Computed values

RPBE gives MoAsBr [P-6m2] a density of states within about 0.2 eV of the Fermi energy of 0.931 states/eV per atom.
LDA gives GaBNP [P-6m2] (remark: doubtful: it includes the strain energy of another functional's geometry) an enthalpy of formation of 1.5 eV atom⁻¹.
GW (G0W0 from PBE) gives InGaS2 [P-3m1] a calculated E_gap of 1.9 eV.
AM05 gives NaCl-type NaBr a conduction-band effective mass of 0.32 m₀.